Calculated properties

- hexagonal TaN (tantalum nitride) (space group P-6m2), WC-type, uniaxial compression along [10-10], other stress components relaxed: PBEsol (remark: not checked against measurements) ideal compressive strength (first peak of the true stress) 103.3 GPa, engineering compressive strain at the peak stress 16.6 %
- diamond cubic Si (space group Fd-3m), interstitial nickel atom, charge q = 0, n_def = 1×10²⁰ cm⁻³: HSE06 (partly with r2SCAN force constants) + T-matrix and Boltzmann transport (remark: the same calculation in r2SCAN missed its lab check; rough, as an atom is too loosely held to be harmonic) lattice thermal conductivity at 300 K (with only the defect's force-constant change, as if it had no mass) 126 W/(m K)
- Ni3Al (space group Pm-3m), H migration by the interstitial mechanism: r2SCAN+rVV10 on rescaled r2SCAN geometries (remark: not checked against measurements; run without spin, though r2SCAN would give the crystal moments) migration barrier for diffusion in three dimensions (without zero-point energy) 1.17 eV, migration barrier for diffusion in three dimensions (with zero-point energy from r2SCAN) 1.21 eV
- tetragonal BaCu2Sb2 (barium copper antimonide) (space group P4/nmm), r2SCAN-optimized geometry: LAK + Boltzmann transport with a constant mean free path (remark: the same calculation in r2SCAN missed its lab check; so anisotropic that a polycrystal's value can lie far from the mean) ordinary weak-field Hall coefficient at 295 K (negative if electron-like) (field along a) 7.47 ×10⁻¹⁰ m³/C, ordinary weak-field Hall coefficient at 295 K (negative if electron-like) (field along c) 2.17 ×10⁻¹⁰ m³/C, ordinary weak-field Hall coefficient at 295 K (negative if electron-like) (averaged over directions) 5.70 ×10⁻¹⁰ m³/C
- porous organosilicate glass (SiCOH) with two methyl groups to three Si (modelled as Si27C18O45H54), one HCl molecule, at one cell's lowest site, centred 2.74 Å from the nearest atom of the undisturbed glass, closest contact H to O 1.79 Å: r2SCAN+rVV10 (remark: not checked against measurements; the glass is a bond-switching model) solution energy (from the free gas, negative if bound) -0.43 eV, zero-point correction to the solution energy 0.05 eV
- amorphous multicomponent oxide with In, Ga and Zn cations in a mole ratio of 10:1:1, O atom (bonded to 4 In at 2.13 to 2.44 Å), undefected host, quenched structure no. 1: r2SCAN with semicore states (remark: such values missed their lab check; a learned potential made the glass) quadrupole coupling C_Q of ¹⁷O 1.68 MHz
- cleavage of the FeI(CO)–CO bond in gas-phase FeI(CO)2: CCSD(T)//ωB97X-D3(BJ) (remark: not checked against measurements) bond dissociation energy at 0 K 0.74 eV
- gas-phase reaction TiBr4 + N2H4 → Ti(NH2NH)Br3 + HBr: ωB97X-D3(BJ) transition-state entropy at 298 K and 1 bar (relative to the separated reactants, singlet path, step 2 of 2) -154.3 J/(mol K), zero-point contribution to the transition-state enthalpy (relative to the separated reactants, singlet path, step 2 of 2) -8.8 kJ/mol
- polar Pca2₁ phase of ZrO2 with 6.25 cat.% Y and compensating vacancies on 1.56% of O sites, stress-free, one Zr30Y2O63 SQS, homogeneous ferroelectric reversal along the tetragonal-mediated path: r2SCAN spontaneous polarization (half the charge switched along c) 46.2 μC/cm²
- gaseous SiCl3(NHtBu), name: (tert-butylamino)trichlorosilane: binary-encounter-Bethe (BEB) theory on Hartree-Fock orbitals with an ωB97M-V threshold (remark: not checked against measurements) electron-impact ionization rate coefficient (Maxwellian electrons, kT = 2 eV) 3.3e-16 m³/s, electron-impact ionization rate coefficient (Maxwellian electrons, kT = 3 eV) 3.2e-15 m³/s, electron-impact ionization rate coefficient (Maxwellian electrons, kT = 5 eV) 2.5e-14 m³/s, electron-impact ionization rate coefficient (Maxwellian electrons, kT = 10 eV) 1.5e-13 m³/s
- α-Al2O3 (space group R-3c), interstitial H next to interstitial H, charge -1, spin 1/2, about C1 symmetry, nucleus: O with 4 Al at 1.86 to 1.95 Å and 1 H at 2.03 Å, 2.03 Å from the atom with the most spin: r2SCAN on HSE06 geometries (remark: this charge is never the stable one; in a test radical the isotropic part was over 25% off the all-electron value) isotropic ¹⁷O hyperfine coupling a -41.6 MHz, axial ¹⁷O hyperfine coupling b (A∥ = a + 2b) -9.64 MHz
- N on O's site in amorphous In-Ga-Zn oxide (In:Ga:Zn = 1:3:2), charge 0, with N bonded to Zn at 1.91 Å, Ga at 1.91 Å, In at 2.19 Å: r2SCAN (remark: a learned potential made the glass) Bader charge of that N -1.11 e
- bare W(110), reaction HfCp(NMe2)3 → Hf(C5H5)(NMe2)2* + NMe2* (HfCp(NMe2)3 = (cyclopentadienyl)tris(dimethylamido)hafnium) at a full inhibitor layer of butyl(dimethylamino)dimethylsilane (bound by SiMe2(nBu)(NMe2) → SiC8H20N* + ½ H2; 2.0 per nm²), 1.48 nm² cell, gas at 10 Pa: transition-state theory on r2SCAN+rVV10 (remark: not checked against measurements; from a constrained structure, not a true saddle; the final products' energy is unknown; with estimated vibrations) log10 of the net rate per site in s⁻¹, ignoring competing reactions (150 °C) -46.4, log10 of the net rate per site in s⁻¹, ignoring competing reactions (250 °C) -38.9, log10 of the net rate per site in s⁻¹, ignoring competing reactions (350 °C) -33.7
- the gas-phase reaction B(OtBu)3 → B(OtBu)2 + OtBu: PBE0-D3(BJ) B-O distance to the leaving ligand in the reactant 1.365 Å, total Wiberg-Mayer bond order to the leaving ligand 1.08, relaxed force constant of the bond that breaks 587 N/m, Bader charge on the leaving ligand in the reactant -0.79 e, electronic dissociation energy to unrelaxed fragments 559 kJ/mol
- HfO2/Si(001), O atom (bonded to 3 Hf at 1.99 to 2.32 Å; 3.3 Å from the defect's centre; 3.0 Å into the amorphous HfO2 from the interface) at an O vacancy (charge +2; 4.2 Å into the amorphous HfO2 from the interface) in a stack: r2SCAN ΔSCF on HSE06 geometries (remark: atoms' shifts narrowly missed their lab check; one small model of the interface; includes a wider rearrangement of the stack; atoms move off their sites; the defect has rebonded away from its first site; not converged with the cell's size) core-level O 1s binding-energy shift (relative to the same atom without the defect) 1.15 eV
- Ni2Ge (space group Pnma), r2SCAN structure, axes b < a < c: LAK + Boltzmann transport with a constant mean free path (remark: not checked against measurements) transverse orbital magnetoresistance Δρ/ρ (averaged over three axes, with field times mean free path at 100 T nm) 1.1 %, transverse orbital magnetoresistance Δρ/ρ (averaged over three axes, with field times mean free path at 1000 T nm) 24 %, longitudinal orbital magnetoresistance Δρ/ρ (averaged over three axes, with field times mean free path at 100 T nm) 0.71 %, longitudinal orbital magnetoresistance Δρ/ρ (averaged over three axes, with field times mean free path at 1000 T nm) 14 %
- monoclinic HfO2 (hafnium oxide) (space group P2_1/c), baddeleyite, a < b < c, β = 100°, (001) biaxial loading, εxx = εyy > 0, σzz = 0 with z normal to the plane: PBEsol mean in-plane true stress (at 0.8% biaxial strain) 3.37 GPa, mean in-plane true stress (at 2% biaxial strain) 8.19 GPa, mean in-plane true stress (at 4% biaxial strain) 15.3 GPa, mean in-plane true stress (at 5% biaxial strain) 18.0 GPa, mean in-plane true stress (at 6% biaxial strain) 19.7 GPa
- gaseous Mo(PMe3), name: (trimethylphosphine)molybdenum: binary-encounter-Bethe (BEB) theory on Hartree-Fock orbitals with an ωB97M-V threshold (remark: not checked against measurements; Hartree-Fock's electronic state may differ from DFT's; a ground state's spin is unsure) peak total electron-impact ionization cross section 19.0 Å², electron energy at the peak of the ionization cross section 64 eV
- gaseous TaCl2(NMe2), name: dichloro(dimethylamido)tantalum: PBE0-D3(BJ)//ωB97X-D3(BJ) (remark: not checked against measurements; a ground state's spin is unsure) vertical ionization energy 6.48 eV, adiabatic ionization energy 6.39 eV, vertical electron affinity 0.44 eV, adiabatic electron affinity 0.81 eV, anion vertical detachment energy 0.92 eV
- cubic Pt (space group Fm-3m), stretched along [110], otherwise unconstrained: r2SCAN (remark: a lower, probably false magnetic state was set aside) volume change (at 1% tensile strain) 0.1 %, volume change (at 1.75% tensile strain) 0.2 %, volume change (at 2.1% tensile strain) 0.3 %, volume change (at 2.5% tensile strain) 0.3 %, volume change (at 3% tensile strain) 0.3 %, volume change (at 3.8% tensile strain) 0.4 %
- amorphous SiO2 of low density, one He atom, at one cell's bottleneck, centred 3.31 Å from the nearest atom of the undisturbed glass, closest contact He to O 3.30 Å: r2SCAN+rVV10 (remark: the glass is a bond-switching model; the top is approximate, as no saddle converged) length of the hop over the barrier 3.0 Å, largest net move of an atom of the glass in the hop over the barrier 0.1 Å, barrier of that single hop from its shallower side (at coarser settings) 0.00 eV, barrier of that single hop from its deeper side (at coarser settings) 0.01 eV
- gaseous SO2F⁺, singlet, cation of: fluorodioxosulfur: ωB97X-D3(BJ) zero-point energy 0.329 eV
- polar orthorhombic (Pca21) Hf0.5Zr0.5O2 with Gd on 6.25% of the cation sites, Ce on 3.12% of the cation sites and compensating vacancies on 1.56% of the O sites, stress-free, one quasi-random Zr15Hf14Gd2CeO63 cell, uniform polarization reversal with the polar and spacer layers swapping roles: PBEsol (remark: not checked against measurements) switching barrier 42.3 meV per formula unit, energy of the reversed state relative to the start, with the dopants left in place 21.9 meV per formula unit, spontaneous polarization (half the charge switched along c) 46.1 μC/cm²
- monoclinic ZrO2 (space group P21/c), Al on Zr's site next to a vacancy of O, in its lowest form at each charge: DD-r2SCAN (remark: a doubtful electronic state; its two charges lie on unlike sites or axes; not checked against measurements) transition level above valence band (0/-1) 5.02 eV, pressure coefficient of the transition level's height above the valence band (0/-1) -6 meV/GPa, pressure coefficient of the transition level's depth below the conduction band (0/-1) 8 meV/GPa